1. AgNiMg4La2 (Amm2): r2SCAN electrons per atom (filled shells, Ag 4d) 9.8, band centre from the Fermi level (filled shells, Ag 4d) -5.58 eV
2. Sn7Ir3Ca (R-3c): r2SCAN electrons per atom (filled shells, Ir 5d) 8.2, band centre from the Fermi level (filled shells, Ir 5d) -2.64 eV, electrons per atom (filled shells, Sn 5s) 1.4, band centre from the Fermi level (filled shells, Sn 5s) -7.44 eV, electrons per atom (filled shells, Sn 5p) 2.6, band centre from the Fermi level (filled shells, Sn 5p) -3.70 eV
3. LiBr·H2O (Cmcm): r2SCAN electrons per atom (filled shells, O 2p) 5.1, band centre from the valence band top (filled shells, O 2p) -4.84 eV, electrons per atom (filled shells, H 1s) 0.4, band centre from the valence band top (filled shells, H 1s) -7.28 eV, electrons per atom (filled shells, Br 4p) 5.7, band centre from the valence band top (filled shells, Br 4p) -0.90 eV
4. TlInCr2O8·2H2O (C2/m): r2SCAN electrons per atom (filled shells, In 5p) 0.7, band centre from the valence band top (filled shells, In 5p) -4.56 eV, electrons per atom (filled shells, Cr 3d) 3.9, band centre from the valence band top (filled shells, Cr 3d) -4.03 eV, electrons per atom (filled shells, O 2p) 4.7, band centre from the valence band top (filled shells, O 2p) -2.78 eV
5. Sn2AlLa2 (C2/m): r2SCAN electrons per atom (filled shells, La 5d) 2.2, band centre from the Fermi level (filled shells, La 5d) -1.77 eV, electrons per atom (filled shells, La 4f) 0.1, band centre from the Fermi level (filled shells, La 4f) -1.37 eV, electrons per atom (filled shells, Al 3p) 2.1, band centre from the Fermi level (filled shells, Al 3p) -2.85 eV
6. Pt6SnGe (P4/mmm): r2SCAN electrons per atom (filled shells, Ge 4s) 1.6, band centre from the Fermi level (filled shells, Ge 4s) -9.34 eV, electrons per atom (filled shells, Ge 4p) 2.5, band centre from the Fermi level (filled shells, Ge 4p) -5.73 eV
7. BiAgFr2 (Cmcm): r2SCAN+rVV10 electrons per atom (filled shells, Ag 4d) 9.9, band centre from the valence band top (filled shells, Ag 4d) -3.92 eV, electrons per atom (filled shells, Bi 6s) 1.8, band centre from the valence band top (filled shells, Bi 6s) -9.81 eV, electrons per atom (filled shells, Bi 6p) 4.4, band centre from the valence band top (filled shells, Bi 6p) -0.84 eV
8. Re3Nb2Hf (P4/mmm): r2SCAN electrons per atom (filled shells, Hf 5d) 3.1, band centre from the Fermi level (filled shells, Hf 5d) -2.42 eV, electrons per atom (filled shells, Nb 4d) 4.2, band centre from the Fermi level (filled shells, Nb 4d) -2.83 eV, electrons per atom (filled shells, Re 5d) 6.0, band centre from the Fermi level (filled shells, Re 5d) -2.43 eV
9. GaSr3As3 (Pnma): r2SCAN+rVV10 electrons per atom (filled shells, Ga 4s) 1.1, band centre from the valence band top (filled shells, Ga 4s) -7.07 eV, electrons per atom (filled shells, Ga 4p) 2.0, electrons per atom (filled shells, As 4s) 1.7, band centre from the valence band top (filled shells, As 4s) -9.75 eV, electrons per atom (filled shells, As 4p) 4.5
10. CrRb2Br6 (Fm-3m): r2SCAN+U+rVV10 electrons per atom (filled shells, Rb 4p) 6.0, band centre from the Fermi level (filled shells, Rb 4p) -9.13 eV, electrons per atom (filled shells, Cr 3d) 4.6, band centre from the Fermi level (filled shells, Cr 3d) -1.82 eV, electrons per atom (filled shells, Br 4p) 5.4, band centre from the Fermi level (filled shells, Br 4p) -1.41 eV
11. YLa3Sb2 (Immm): r2SCAN+rVV10 electrons per atom (filled shells, La 5d) 2.3, band centre from the Fermi level (filled shells, La 5d) -1.71 eV, electrons per atom (filled shells, La 4f) 0.1, band centre from the Fermi level (filled shells, La 4f) -1.54 eV, electrons per atom (filled shells, Y 4d) 2.1, band centre from the Fermi level (filled shells, Y 4d) -1.47 eV
12. InPt6Pa (P4/mmm): r2SCAN electrons per atom (filled shells, Pa 6d) 3.3, band centre from the Fermi level (filled shells, Pa 6d) -4.62 eV, electrons per atom (filled shells, Pa 5f) 1.7, band centre from the Fermi level (filled shells, Pa 5f) -3.08 eV, electrons per atom (filled shells, Pt 5d) 8.9, band centre from the Fermi level (filled shells, Pt 5d) -3.70 eV
13. SrNiS2O8 (R-3): r2SCAN+U electrons per atom (filled shells, Ni 3d) 8.2, band centre from the valence band top (filled shells, Ni 3d) -2.22 eV, electrons per atom (filled shells, S 3p) 1.2, band centre from the valence band top (filled shells, S 3p) -6.32 eV, electrons per atom (filled shells, O 2p) 4.9, band centre from the valence band top (filled shells, O 2p) -3.08 eV
14. C7H10F6O3 (P2_1): r2SCAN+rVV10 electrons per atom (filled shells, C 2p) 2.4, band centre from the valence band top (filled shells, C 2p) -4.98 eV, electrons per atom (filled shells, H 1s) 0.6, band centre from the valence band top (filled shells, H 1s) -4.71 eV, electrons per atom (filled shells, O 2p) 4.8, band centre from the valence band top (filled shells, O 2p) -3.14 eV
15. GaPbCsTe3 (Cmcm): r2SCAN+rVV10 electrons per atom (filled shells, Cs 5p) 6.0, band centre from the valence band top (filled shells, Cs 5p) -8.85 eV, electrons per atom (filled shells, Pb 6s) 1.9, band centre from the valence band top (filled shells, Pb 6s) -7.26 eV, electrons per atom (filled shells, Pb 6p) 1.8, electrons per atom (filled shells, Ga 4s) 1.2
16. CsNpSe2F (P21/m): r2SCAN+rVV10 electrons per atom (filled shells, Se 4p) 4.6, band centre from the valence band top (filled shells, Se 4p) -1.60 eV, electrons per atom (filled shells, F 2p) 5.5, band centre from the valence band top (filled shells, F 2p) -5.09 eV
17. ScFe2Cl8 (Cm): r2SCAN+U+rVV10 electrons per atom (filled shells, Fe 3d) 6.0, band centre from the valence band top (filled shells, Fe 3d) -5.01 eV, electrons per atom (filled shells, Sc 3d) 1.5, electrons per atom (filled shells, Cl 3p) 5.5, band centre from the valence band top (filled shells, Cl 3p) -2.81 eV
18. Sc8Co2Sn (C2/m): r2SCAN electrons per atom (filled shells, Sn 5p) 3.6, band centre from the Fermi level (filled shells, Sn 5p) -2.54 eV
19. Na2Ti3Cl8 (C2/m): r2SCAN+U electrons per atom (filled shells, Ti 3d) 2.6, band centre from the valence band top (filled shells, Ti 3d) -1.37 eV, electrons per atom (filled shells, Cl 3p) 5.6, band centre from the valence band top (filled shells, Cl 3p) -4.43 eV
20. InCrSeF2 (P4/mmm): r2SCAN electrons per atom (filled shells, Se 4p) 4.5, band centre from the Fermi level (filled shells, Se 4p) -4.07 eV, electrons per atom (filled shells, F 2p) 5.6, band centre from the Fermi level (filled shells, F 2p) -6.69 eV
21. C30H24F8N4O8 (P-1): r2SCAN+rVV10 electrons per atom (filled shells, C 2p) 2.5, band centre from the valence band top (filled shells, C 2p) -5.59 eV, electrons per atom (filled shells, H 1s) 0.6, band centre from the valence band top (filled shells, H 1s) -5.94 eV, electrons per atom (filled shells, O 2p) 4.7, band centre from the valence band top (filled shells, O 2p) -3.52 eV
22. C12H28N2O4Pd (P-1): r2SCAN+rVV10 electrons per atom (filled shells, C 2p) 2.9, band centre from the valence band top (filled shells, C 2p) -4.87 eV, electrons per atom (filled shells, O 2p) 4.7, band centre from the valence band top (filled shells, O 2p) -3.38 eV
23. PdPt4Se8 (R-3m): r2SCAN electrons per atom (filled shells, Pd 4d) 9.2, band centre from the Fermi level (filled shells, Pd 4d) -2.24 eV, electrons per atom (filled shells, Pt 5d) 8.5, band centre from the Fermi level (filled shells, Pt 5d) -4.23 eV, electrons per atom (filled shells, Se 4p) 4.3, band centre from the Fermi level (filled shells, Se 4p) -3.95 eV
24. Eu3Co2In15 (P4/mbm): r2SCAN electrons per atom (filled shells, In 5s) 1.1, band centre from the Fermi level (filled shells, In 5s) -5.45 eV, electrons per atom (filled shells, In 5p) 1.9, band centre from the Fermi level (filled shells, In 5p) -3.27 eV
25. Ir2TiHfLa (I-4m2): r2SCAN electrons per atom (filled shells, La 5d) 2.2, band centre from the Fermi level (filled shells, La 5d) -2.33 eV, electrons per atom (filled shells, La 4f) 0.2, band centre from the Fermi level (filled shells, La 4f) -2.04 eV, electrons per atom (filled shells, Hf 5d) 3.0, band centre from the Fermi level (filled shells, Hf 5d) -2.61 eV
26. Ga5Pt2La (Immm): r2SCAN electrons per atom (filled shells, La 5d) 2.0, band centre from the Fermi level (filled shells, La 5d) -2.92 eV, electrons per atom (filled shells, La 4f) 0.2, band centre from the Fermi level (filled shells, La 4f) -1.62 eV, electrons per atom (filled shells, Pt 5d) 8.9, band centre from the Fermi level (filled shells, Pt 5d) -4.25 eV
27. Zn6ZrY2 (P6/mmm): r2SCAN electrons per atom (filled shells, Y 4d) 2.7, band centre from the Fermi level (filled shells, Y 4d) -1.99 eV, electrons per atom (filled shells, Zr 4d) 3.6, band centre from the Fermi level (filled shells, Zr 4d) -1.58 eV, electrons per atom (filled shells, Zn 3d) 9.9, band centre from the Fermi level (filled shells, Zn 3d) -7.25 eV
28. Na2SbB3O8 (P2_1/c): r2SCAN electrons per atom (filled shells, O 2p) 5.0, band centre from the valence band top (filled shells, O 2p) -2.69 eV
29. Ni5InSb (P4/mmm): r2SCAN electrons per atom (filled shells, Ni 3d) 8.9, band centre from the Fermi level (filled shells, Ni 3d) -1.67 eV, electrons per atom (filled shells, In 5s) 1.3, band centre from the Fermi level (filled shells, In 5s) -6.85 eV, electrons per atom (filled shells, In 5p) 2.5, band centre from the Fermi level (filled shells, In 5p) -3.89 eV
30. C22H18CdN8O8 (P-1): r2SCAN+rVV10 electrons per atom (filled shells, Cd 4d) 10, band centre from the valence band top (filled shells, Cd 4d) -6.49 eV, electrons per atom (filled shells, C 2p) 2.7, band centre from the valence band top (filled shells, C 2p) -5.07 eV, electrons per atom (filled shells, O 2p) 4.5, band centre from the valence band top (filled shells, O 2p) -3.13 eV
31. Au6InGa (P4/mmm): r2SCAN electrons per atom (filled shells, Ga 4s) 1.5, band centre from the Fermi level (filled shells, Ga 4s) -6.48 eV, electrons per atom (filled shells, Ga 4p) 2.4, band centre from the Fermi level (filled shells, Ga 4p) -4.26 eV
32. OsNa2Br6 (P2_1/c): r2SCAN+rVV10 electrons per atom (filled shells, Os 5d) 6.3, band centre from the valence band top (filled shells, Os 5d) -3.18 eV, electrons per atom (filled shells, Br 4p) 5.4, band centre from the valence band top (filled shells, Br 4p) -2.75 eV